Calculated properties

RPBE predicts that Sb substituted for Si at the Σ3 (112)[1-10] STGB in cubic fluorite-type CoSi2 (A = 1.04 nm² per solute) (remark: not checked against measurements) has an E_seg,min (from a substitutional site in bulk CoSi2, negative if bound) of -0.64 eV.